{"compound": "La2BN3", "space_group": "C2/m", "method": "PBEsol", "calculated energy gap [eV]": 0.71}
{"compound": "Cs3Al2SbTe3", "space_group": "C2", "method": "HSE06+D3", "calculated energy gap [eV]": 2.14}
{"compound": "La₇O₄₈Sb₉Ti₈", "space_group": "P3, #143", "method": "HSE06", "calculated energy gap [eV]": 3.54}
{"compound": "In₅O₁₈RhTe₃", "space_group": "C2, #5", "method": "an optimally tuned hybrid with spin-orbit coupling", "calculated energy gap [eV]": 2.49}
{"compound": "Ir₄O₁₅Sr₇", "space_group": "R32, #155", "method": "HSE06", "calculated energy gap [eV]": 1.10}
{"compound": "N₆Si₂Sr₅", "space_group": "C2/c, #15", "method": "HSE06", "calculated energy gap [eV]": 2.48}
{"compound": "Li₂C₅O₅·2H₂O", "space_group": "C2/c, #15", "method": "HSE06", "calculated energy gap [eV]": 2.43}
{"compound": "AgGaP₂S₆", "space_group": "C2, #5", "method": "r2SCAN+rVV10", "calculated energy gap [eV]": 1.30}
{"compound": "BCu₁₁Hg₆Sn₅Te₂₄Zn", "space_group": "P1, #1", "method": "HSEsol", "calculated energy gap [eV]": 0.51}
{"compound": "K4Ti7O14", "space_group": "P21", "method": "r²SCAN", "calculated energy gap [eV]": 0.20}
{"compound": "CsO₁₂TaW₃", "space_group": "R-3, #148", "method": "HSE06", "calculated energy gap [eV]": 4.60}
{"compound": "NaO₆PaSrZr", "space_group": "P2₁, #4", "method": "r²SCAN", "calculated energy gap [eV]": 3.89}